DFT results

* K5OCl in C2/c, monoclinic: r²SCAN phonon-limited resistivity at 300 K along the best direction in r2SCAN, with any correction for spin-orbit coupling 24.54 μΩ cm
* Pd2Al in Fm-3m, cubic, spin-orbit: if heavy: r²SCAN phonon-limited resistivity at 300 K along the best direction in r2SCAN, with any correction for spin-orbit coupling 3.47 μΩ cm, ratio of the highest to the lowest resistivity by direction in r2SCAN, with any correction for spin-orbit coupling 1.00, phonon-limited resistivity at 77 K by Ziman's formula in r2SCAN, with any correction for spin-orbit coupling 0.60 μΩ cm, rise of the phonon-limited resistivity with temperature at 300 K in r2SCAN, with any correction for spin-orbit coupling 0.362 % per K, Drude lifetime of the electrons at 300 K in r2SCAN, with any correction for spin-orbit coupling 29.9 fs, plasma energy in r2SCAN, with any correction for spin-orbit coupling 6.86 eV
* Sc4P3S in Pm-3m, spin-orbit: if heavy: r²SCAN phonon-limited resistivity at 300 K along the best direction in r2SCAN, with any correction for spin-orbit coupling 15.18 μΩ cm, ratio of the highest to the lowest resistivity by direction in r2SCAN, with any correction for spin-orbit coupling 1.00, phonon-limited resistivity at 77 K by Ziman's formula in r2SCAN, with any correction for spin-orbit coupling 1.15 μΩ cm, rise of the phonon-limited resistivity with temperature at 300 K in r2SCAN, with any correction for spin-orbit coupling 0.412 % per K, Drude lifetime of the electrons at 300 K in r2SCAN, with any correction for spin-orbit coupling 20.9 fs, plasma energy in r2SCAN, with any correction for spin-orbit coupling 3.92 eV
* PdCu6Zn in Fm-3m, cubic, spin-orbit: if heavy: r²SCAN phonon-limited resistivity at 300 K along the best direction in r2SCAN, with any correction for spin-orbit coupling 5.43 μΩ cm, ratio of the highest to the lowest resistivity by direction in r2SCAN, with any correction for spin-orbit coupling 1.00, phonon-limited resistivity at 77 K by Ziman's formula in r2SCAN, with any correction for spin-orbit coupling 0.87 μΩ cm, rise of the phonon-limited resistivity with temperature at 300 K in r2SCAN, with any correction for spin-orbit coupling 0.360 % per K, Drude lifetime of the electrons at 300 K in r2SCAN, with any correction for spin-orbit coupling 26.6 fs, plasma energy in r2SCAN, with any correction for spin-orbit coupling 5.83 eV
* ScZrN2 in R-3m, rhombohedral, spin-orbit: if heavy: r²SCAN phonon-limited resistivity at 300 K along the best direction in r2SCAN, with any correction for spin-orbit coupling 13.16 μΩ cm, ratio of the highest to the lowest resistivity by direction in r2SCAN, with any correction for spin-orbit coupling 1.07, phonon-limited resistivity at 77 K by Ziman's formula in r2SCAN, with any correction for spin-orbit coupling 0.74 μΩ cm, rise of the phonon-limited resistivity with temperature at 300 K in r2SCAN, with any correction for spin-orbit coupling 0.475 % per K, Drude lifetime of the electrons at 300 K in r2SCAN, with any correction for spin-orbit coupling 8.5 fs, plasma energy in r2SCAN, with any correction for spin-orbit coupling 6.55 eV
* PdBe4Al in F-43m, cubic, spin-orbit: if heavy: r²SCAN phonon-limited resistivity at 300 K along the best direction in r2SCAN, with any correction for spin-orbit coupling 9.61 μΩ cm, ratio of the highest to the lowest resistivity by direction in r2SCAN, with any correction for spin-orbit coupling 1.00, phonon-limited resistivity at 77 K by Ziman's formula in r2SCAN, with any correction for spin-orbit coupling 0.70 μΩ cm, rise of the phonon-limited resistivity with temperature at 300 K 0.488 % per K, Drude lifetime of the electrons at 300 K in r2SCAN, with any correction for spin-orbit coupling 16.8 fs, plasma energy in r2SCAN, with any correction for spin-orbit coupling 5.51 eV
* Mg2BeSiB2C2 in P3m1, trigonal, spin-orbit: if heavy: r²SCAN phonon-limited resistivity at 300 K along the best direction in r2SCAN, with any correction for spin-orbit coupling 45.25 μΩ cm, ratio of the highest to the lowest resistivity by direction in r2SCAN, with any correction for spin-orbit coupling 1.95, phonon-limited resistivity at 77 K by Ziman's formula in r2SCAN, with any correction for spin-orbit coupling 0.98 μΩ cm, rise of the phonon-limited resistivity with temperature at 300 K 0.621 % per K, Drude lifetime of the electrons at 300 K in r2SCAN, with any correction for spin-orbit coupling 14.3 fs, plasma energy in r2SCAN, with any correction for spin-orbit coupling 2.52 eV
* Co2Be9Al in P-4m2, tetragonal, spin-orbit: if heavy: r²SCAN phonon-limited resistivity at 300 K along the best direction in r2SCAN, with any correction for spin-orbit coupling 16.53 μΩ cm, ratio of the highest to the lowest resistivity by direction in r2SCAN, with any correction for spin-orbit coupling 1.19, phonon-limited resistivity at 77 K by Ziman's formula in r2SCAN, with any correction for spin-orbit coupling 0.71 μΩ cm, rise of the phonon-limited resistivity with temperature at 300 K 0.515 % per K, Drude lifetime of the electrons at 300 K in r2SCAN, with any correction for spin-orbit coupling 22.2 fs, plasma energy in r2SCAN, with any correction for spin-orbit coupling 3.55 eV
* TiMo2C3 in P-6m2: r²SCAN phonon-limited resistivity at 300 K along the best direction in r2SCAN, with any correction for spin-orbit coupling 20.99 μΩ cm
* L12 Ni3Si, spin-orbit: if heavy: r²SCAN phonon-limited resistivity at 300 K along the best direction in r2SCAN, with any correction for spin-orbit coupling 36.36 μΩ cm, ratio of the highest to the lowest resistivity by direction in r2SCAN, with any correction for spin-orbit coupling 1.00, phonon-limited resistivity at 77 K by Ziman's formula in r2SCAN, with any correction for spin-orbit coupling 5.07 μΩ cm, rise of the phonon-limited resistivity with temperature at 300 K in r2SCAN, with any correction for spin-orbit coupling 0.375 % per K, Drude lifetime of the electrons at 300 K 34.7 fs, plasma energy in r2SCAN 1.97 eV
* LiTiB4 in P6/mmm, spin-orbit: if heavy: r²SCAN phonon-limited resistivity at 300 K along the best direction in r2SCAN, with any correction for spin-orbit coupling 10.58 μΩ cm, ratio of the highest to the lowest resistivity by direction in r2SCAN, with any correction for spin-orbit coupling 3.14, phonon-limited resistivity at 77 K by Ziman's formula in r2SCAN, with any correction for spin-orbit coupling 0.53 μΩ cm, rise of the phonon-limited resistivity with temperature at 300 K 0.534 % per K, Drude lifetime of the electrons at 300 K in r2SCAN, with any correction for spin-orbit coupling 16.6 fs, plasma energy in r2SCAN, with any correction for spin-orbit coupling 4.64 eV
* Sc4BeB3O2 in P-6m2, hexagonal, spin-orbit: if heavy: r²SCAN phonon-limited resistivity at 300 K along the best direction in r2SCAN, with any correction for spin-orbit coupling 29.33 μΩ cm, ratio of the highest to the lowest resistivity by direction in r2SCAN, with any correction for spin-orbit coupling 2.60, phonon-limited resistivity at 77 K by Ziman's formula in r2SCAN, with any correction for spin-orbit coupling 1.59 μΩ cm, rise of the phonon-limited resistivity with temperature at 300 K 0.475 % per K, Drude lifetime of the electrons at 300 K in r2SCAN, with any correction for spin-orbit coupling 12.6 fs, plasma energy in r2SCAN, with any correction for spin-orbit coupling 3.25 eV